Calculated properties

According to r²SCAN-L, KY2MnO5 in Immm, #71 has a net moment of 0.44 μB per atom.
At the HSE06 level, the (001) surface of GdNbO4 (gadolinium orthoniobate) in I41/a, #88 (5.5 Å thick layer) shows a net moment of 1.17 μB per atom.
According to HSEsol, a (110) film of GdPtSi (about 7 Å thick, with Au for the outermost Pt) has a net moment of 2.46 μB per atom.
According to N12, TiZrCoSi2 in F222, #22 has a net moment of 0.17 μB per atom.
According to GGA-PBEsol, the NbFeP(010) surface in Pnma, #62 (5.3 Å thick layer) has a net moment of 0.22 μB per atom.
At the HSE06 level, the Co4Pt3Ni(010) surface in Immm, #71 (9.3 Å thick layer) (remark: doubtful: the cells may be in different spin or electronic states, so their differences needn't come from the stated change) shows a net moment of 1.30 μB per atom.
According to EV93, the GdAl2Si2(11-20) surface in P-3m1, #164 (8.3 Å thick layer) has a net moment of 1.48 μB per atom.
At the optB88-vdW level, Sr2CuP2O8 in C2/m, #12 (remark: not the ground state) shows a net moment of 0.02 μB per atom.
At the r²SCAN+D3(BJ) level, VSn2S4Se2 in C2/m, #12 shows a net moment of 0.11 μB per atom.
At the rVV10 level, Li2ReBr6 in P-31m, #162 (remark: not the ground state) shows a net moment of 0.33 μB per atom.
At the SCAN+rVV10 level, the DyAgSn(10-10) surface in P63mc, #186 (4.1 Å thick layer) shows a net moment of 1.63 μB per atom.
According to WC, NiPdAuZn in Pmmm, #47 has a net moment of 0.09 μB per atom.
At the GAM level, the Fe3Co2Ni3(110) surface in P4mm, #99 (3.4 Å thick layer) shows a net moment of 1.85 μB per atom.
At the GGA-PBEsol level, NiPt in C2/m, #12 shows a net moment of 0.54 μB per atom. Experiment gives NiPt (disordered, Fm-3m) a saturation moment per atom of 0.25 μB (disordered, vibrating sample magnetometer).
According to HISS, the (10-11) surface of Ni (nickel) in R-3m, #166 (10.5 Å thick layer) (remark: doubtful: the cells may be in different spin or electronic states, so their differences needn't come from the stated change) has a net moment of 0.90 μB per atom.
At the HSE06 level, the rutile vanadium(IV) oxide(110) surface (6.4 Å thick layer) shows a net moment of 0.33 μB per atom.
At the HISS level, the Gd2SCl4(001) surface in C2/c, #15 (6.8 Å thick layer) shows a net moment of 2.00 μB per atom.
According to r²SCAN, the CrRh3(311) surface in Pm-3m, #221 (6.8 Å thick layer) has a net moment of 0.53 μB per atom.
According to GGA-PBEsol, FeAl in Imma has a net moment of 0.82 μB per atom.
According to GGA-PBEsol, H2V2O5 in C2/m, #12 has a net moment of 0.22 μB per atom.
According to HSE06, Ir8Rh2Co in C2/m, #12 has a net moment of 0.22 μB per atom.
At the r²SCAN level, the MnNi5(10-10) surface in P-62m, #189 (14.8 Å thick layer) shows a net moment of 1.22 μB per atom.
According to TM, Sm2O2S (samarium oxysulfide) in P-3m1, #164 has a net moment of 2.00 μB per atom.
At the v2-sregTM level, TiCo2 in Pnma, #62 shows a net moment of 0.31 μB per atom.